| formula | symmetry | functional | partial DOS of Cu 3d states at E$_F$ per eV and Cu atom | partial DOS of Sn 5s states at E$_F$ per eV and Sn atom | partial DOS of Sn 5p states at E$_F$ per eV and Sn atom | partial DOS of Se 4p states at E$_F$ per eV and Se atom | partial DOS of S 3p states at E$_F$ per eV and S atom |
|---|---|---|---|---|---|---|---|
| Sn$_2$CuSeS$_3$ | R$\bar{3}$m | r2SCAN | 0.15 | 0.44 | 0.026 | 0.32 | 0.37 |